GdOBr (P4/nmm)
functional: r²SCAN+rVV10 shifted to the HSE06 gap
optical absorption edge at 1 μm⁻¹ (direct transitions only): 5.75 eV
computed absorption onset relative to the band gap: 0.19 eV
optical absorption edge at 10 μm⁻¹ (direct transitions only): 6.03 eV
absorption coefficient at 589 nm from direct transitions: 0.00 per μm
ideal solar cell efficiency for a 0.5 μm thick absorber with direct absorption only: 0.0 %

Cs2Pb2USe6 (C2/m)
functional: r²SCAN+rVV10
average volume per atom: 36.0 A^3/atom

AgHgInBr4 (C2/m)
functional: r²SCAN+rVV10
energy above the convex hull: 78 meV per atom
cohesive energy: 2.42 eV/atom
crystal density: 5.70 g/cc
DFT+SOC formation energy: -0.628 eV/atom

Cs2TaSI5 (I4mm)
functional: r²SCAN+rVV10
ab-plane effective electron mass: 0.70 mₑ
effective electron mass in the c direction: 19 mₑ